[PBEsol] Hf2ZrMoN4 in P3m1: volume per atom = 11.4 Å³/atom
[rev-vdW-DF2] Sn4SeS3 in Pm: volume per atom = 25.3 Å³/atom
[optB88-vdW] Pt7Si4 in Imm2, at 4 GPa: volume per atom = 15.0 Å³/atom
[PBEsol] MgCd2ZnO4 in R3m: volume per atom = 13.9 Å³/atom
[PBEsol] PbSi2N4 in Imma: volume per atom = 10.5 Å³/atom
[rev-vdW-DF2] GaBAsSb in R3m: volume per atom = 20.2 Å³/atom
[PBEsol] Ga2InAlP4 in P3m1, P3m1 order with 40% unlike pairs: volume per atom = 21.5 Å³/atom
[CHGNet 0.3.0 (machine-learned potential)] HgTiO3 (mercury titanate) in Imma: volume per atom = 11.7 Å³/atom